DFT results

crystal  space group  system  theory  DOS within ~0.2 eV of EF [states/eV per atom]
VNi3  Pmmn, #59  (100)-oriented surface, t_film = 8.1 Å  SOGGA  0.898